Computed values

Li4BaPd2 (P42/mnm) / DFT (r2SCAN) / density 4.45 g cm⁻³ / energy relative to the most stable decomposition products 8 meV atom⁻¹ / atomization energy per atom 2.68 eV per atom / D(EF) 0.34 per eV per atom
Sr2SnBi2 (P4/mbm) / r2SCAN+rVV10 / density 6.92 g cm⁻³ / energy relative to the most stable decomposition products 86 meV atom⁻¹ / atomization energy per atom 3.22 eV per atom / D(EF) 0.56 per eV per atom
AcGe2 (I41/amd) / DFT (r2SCAN) / density 7.87 g cm⁻³ / energy relative to the most stable decomposition products -16 meV atom⁻¹ / atomization energy per atom 4.47 eV per atom / D(EF) 0.38 per eV per atom
TbMoO4Cl (C2/m) / r2SCAN+rVV10 / density 4.90 g cm⁻³ / energy relative to the most stable decomposition products -43 meV atom⁻¹
Nb4InC2 (Cmcm) / DFT (r2SCAN) / density 8.12 g cm⁻³ / energy relative to the most stable decomposition products 149 meV atom⁻¹ / atomization energy per atom 6.60 eV per atom / D(EF) 0.47 per eV per atom
Ag3SnTe3 (P21/c) / r2SCAN+rVV10 / density 6.47 g cm⁻³ / energy relative to the most stable decomposition products 104 meV atom⁻¹ / atomization energy per atom 2.98 eV per atom
Fe5Al4Si (C2/m) / DFT (r2SCAN) / density 5.81 g cm⁻³ / energy relative to the most stable decomposition products 65 meV atom⁻¹ / atomization energy per atom 4.43 eV per atom / D(EF) 0.67 per eV per atom
InSbTe3 (P2/m) / r2SCAN+rVV10 / density 6.44 g cm⁻³ / energy relative to the most stable decomposition products 17 meV atom⁻¹ / atomization energy per atom 2.85 eV per atom / D(EF) 0.30 per eV per atom